When an O vacancy with added F near the interface of amorphous ZrO2 on amorphous Al2O3 (0.1 Å into the amorphous Al2O3 from interface 1) is calculated with TASK (remark: one site in one model; a metastable level in HSE06; the defect moves or rebonds away from this site; includes a wider rearrangement of the stack; the same calculation in HSE06 missed its lab check), the +1/0 trap level above the valence band edge of amorphous ZrO2 is 4.20 eV.

We ran r2SCAN on near-interfacial O_i defect in an a-ZrO2/a-SiO2 stack (interface 1, 0.4 Å into a-ZrO2, charge +2: bonded to 1 O + 1 Zr, charge -2: bonded to 1 Si + 1 Zr) (remark: one site in one model; the glass itself may hold the carrier; includes a wider rearrangement of the stack; not converged with the cell's size; the same calculation in HSE06 missed its lab check) and found that its +1/0 trap level above the valence band edge of amorphous ZrO2 is 0.61 eV and its 0/-2 trap level above the valence band edge of amorphous ZrO2 is 0.58 eV.